When orthorhombic Y3Sc7O14 (space group Amm2) is calculated with r²SCAN, the calculated band gap is 0.0 eV.

When MgMo3F20 (space group C2/m) is calculated with r2SCAN+U+rVV10, the magnetization M is 0.0 μB per atom.